## marcasite-type ruthenium diarsenide in Pnnm, (101) slab, As termination above Ru, from the bulk band edges
DFT-HSE06 results
ionization potential: 5.09 eV

## CuRuF<sub>6</sub> in P-1, (010) slab, F termination above 2 F, from the bulk band edges
DFT-r2SCAN results
ionization potential: 7.32 eV